First-principles data

SG4 predicts that Sr₂ZnHgO₄ (P2/m) has an energy relative to the composition-weighted average of SrZnO₂ and SrHgO₂ in their R3̄m forms of 8.287 meV per atom.